- low-density a-InGaZnO4 model with ρ = 5.53 g·cm⁻³, Zn atom (bonded to 3 O; to 4 O without the defect; 1.99 Å from the defect) at an O vacancy (charge 0; the missing O was bonded to 1 In, 1 Ga and 2 Zn; nearest metals In at 1.9 Å, Zn at 2.0 Å, Zn at 2.2 Å, Ga at 2.3 Å and Zn at 3.6 Å): HSE06 on r2SCAN geometries (remark: such values missed their lab check; a learned potential made the glass) QCC C_Q for Zn-67 27.9 MHz